Ge3S2Te (P-3m1)
functional: PET-MAD-S 1.6 (machine-learned potential)
C44: 53.36 GPa
polycrystalline Poisson's ratio ν (Hill average): 0.232
polycrystalline P-wave velocity: 4.625 km/s
transverse elastic wave velocity in the polycrystal: 2.733 km/s
θ_D from the mean sound velocity: 321.2 K

Al3GaIn2Sb6 (P31m)
functional: SevenNet-l3i5 (machine-learned potential)
volume per atom: 32 Å³/atom